Compound & Space group & Theory & E$_{f}$ [eV per atom] & experiment \\
\hline
orthorhombic Mn$_{2}$Ni$_{5}$Pt & Pbam, #55 & r2SCAN meta-GGA & -0.27 & - \\
monoclinic Ca$_{4}$Nb$_{2}$O$_{9}$ & P2$_{1}$/c, #14 & r2SCAN meta-GGA & -3.23 & - \\
alpha-cristobalite silicon(IV) oxide & - & r2SCAN meta-GGA & -3.02 & formation enthalpy = -909.5 kJ/mol (α-cristobalite, 298 K) \\
tetragonal NaPuMoO$_{4}$(SO$_{4}$) & I$\bar{4}$, #82 & r2SCAN meta-GGA & -2.32 & - \\
cubic Sr$_{3}$SnN & Pm$\bar{3}$m, #221 & r2SCAN+rVV10 & -0.82 & - \\
trigonal PmGd$_{2}$N$_{3}$ & P$\bar{3}$m1, #164 & r2SCAN meta-GGA & -1.74 & - \\
K3Cd16 & P4/nnc & r2SCAN meta-GGA & -0.12 & - \\
body-centered cubic gold & - & r2SCAN meta-GGA & 0.02 & - \\
tetragonal Y$_{2}$Mn$_{3}$FeGe$_{4}$ & P$\bar{4}$m2, #115 & r2SCAN meta-GGA & -0.56 & - \\
monoclinic RbY(NH$_{2}$)$_{4}$ & C2/c, #15 & r2SCAN meta-GGA & -0.62 & - \\
trigonal LiTlSbBr$_{6}$ & P312, #149 & r2SCAN+rVV10 & -0.87 & - \\
tetragonal Y$_{2}$Ir$_{4}$ZnSi$_{3}$ & P$\bar{4}$m2, #115 & r2SCAN meta-GGA & -1.03 & - \\